According to r²SCAN, a Sn substitutional on Al (next to 4 Rh and 4 Ru) in Ru3Rh2Al5 (No. 12) (20% Sn doping) has a density of states within about 0.4 eV of the Fermi level of 0.250 states/eV per atom.
At the r²SCAN level, SrMg (No. 65) shows a density of states within about 0.4 eV of the Fermi level of 0.853 states/eV per atom.
At the GGA-PBEsol level, Sc2In2AlGaN6 (Cm) (remark: doubtful: the cell and its end members may not have kept one structure) shows an energy of mixing from ScInAlN3 and ScInGaN3 in the Cm structure of 2.873 meV/atom.
According to GGA-PBEsol, the (11-20) Cu2GaInO4 surface (No. 164) (d_slab = 6.3 Å) has an ionization potential of 4.91 eV.
At the GGA-PBEsol level, Al substituting for Zn (site 1 of 2) in MgCdZn2S4 (R3m) (1 in 8) (remark: doubtful) shows a substitution energy of 0.67 eV.
According to HSEsol, the (010) surface of Zn5S3SeTe (Imm2) (7.9 Å film) has an ionization potential of 5.76 eV.
According to GGA-PBEsol, Pb substituting for Sn in MnCoSn2 (Fm-3m) (12.5% Pb) (remark: not the ground state) has a density of states within about 0.4 eV of the Fermi level of 1.057 states/eV per atom, a spin polarisation near the Fermi level of -51.39 %, a net spin moment of the cell of 13.07 μB and a largest spin moment on one atom of 2.873 μB.
At the GGA-PBEsol level, Pd substituting for Li in LiH (Fm-3m) (1 in 27) (remark: doubtful) shows a mean distance from the doped site to its 6 nearest neighbours of 1.933 Å.
At the rSCAN level, the (1 0 0) zirconium diselenide surface (No. 29) (d_slab = 10.0 Å) (remark: doubtful: it includes the strain energy of another functional's geometry) shows a surface energy of 0.83 J/m².
At the LDA level, the (11-20) HfWCN surface (No. 156) (d_slab = 5.9 Å) shows a work function of 3.90 eV.
According to GGA-PBE, B2AsSb (No. 156) has a lattice constant a of 3.560 Å, a lattice constant c of 5.893 Å, a density of 5.604 g/cm³, a mean distance to the nearest neighbour of 2.139 Å and a mean distance from As to its 4 nearest neighbours of 2.144 Å.
According to HSE03, Na3Ag5Se4 (No. 215) has a calculated band gap of 0.47 eV.